* ScTlS$_2$ (R$\bar{3}$m): GGA-PBEsol θ$_D$^el 280.2 K
* Co$_5$GaAs (P4/mmm): GGA-PBEsol (remark: doubtful: it relaxed to a cell whose proportions differ from the given one's by over 8%) magnetization M 0.66 μB per atom
* Fe2PtMn3Ni2 (R3m), on the lattice of Fe2CoMn3Ni2: GGA-PBEsol (remark: doubtful: the cells may be in different spin or electronic states, so their differences needn't come from the stated change) density of states N(E) averaged over approximately E$_F$ ± 0.2 eV 1.188 states/eV per atom, near-E$_F$ spin polarization -5.50 %, maximum site-projected spin moment 1.362 μB
* Zr3Ru2Pt (P4/mmm): PET-OMat-S (machine-learned potential) atomic volume 18.0 Å3/atom
* Mn$_5$Ir$_4$ (I4/mmm): r²SCAN (remark: not the ground state) density of states N(E) averaged over approximately E$_F$ ± 0.2 eV 0.769 states/eV per atom, near-E$_F$ spin polarization 38.79 %, maximum site-projected spin moment 2.994 μB
* AgCuCoSn (Pmmm): PET-OMat-S (machine-learned potential) (remark: without LO-TO splitting) ω$_{max}$(Γ) 200 1/cm
* ScCuP$_2$Se$_6$ (P$\bar{3}$1c), on the lattice of ScAgP2Se6: HSE06+D3(BJ) calculated bandgap 1.78 eV
* ZnCN2 (R-3m), +2% uniaxial strain along [1-100], other dimensions held: vdW-DF2 energy relative to the unstrained structure 1.992 meV/atom, uniaxial tensile stress (negative in compression) 2.261 GPa